Computed values

[r2SCAN+D3(BJ)] RbKMgCl4 in I4mm, Sb substituting for Mg, 1 in 5: net spin moment of the cell = 1 μB, largest spin moment on one atom = 0.394 μB
[r2SCAN] TaCs2OCl5 in I4mm, neutral vacancy on the Cl sublattice (VCl) (site 2 of 2), 36 atoms per supercell (remark: doubtful): net spin moment of the cell = 1 μB, largest spin moment on one atom = 0.219 μB